Computed values

adsorbed SiH₄ on a dried amorphous SiO₂ surface having strained, exposed Si atoms and 1.4 free OH groups per nm² (coverage 0.69 per nm², intact) was studied in RPA@PBEsol//r2SCAN+rVV10 (remark: not checked against measurements; one small patch, and a learned potential made the glass; the surface is metastable, as it has a lower form; at best metastable, as a reacted form is lower in r2SCAN+rVV10), where its adsorption energy (negative if bound) equals -0.16 eV.